Computed values

formula  symmetry  method  remark  energy of mixing ΔE_mix (reference states: NdSF and LaSF, both in space group P4/nmm) [meV atom⁻¹]
La3NdS4F4  I4mm  HSE  doubtful: it includes the strain energy of another functional's geometry  3.000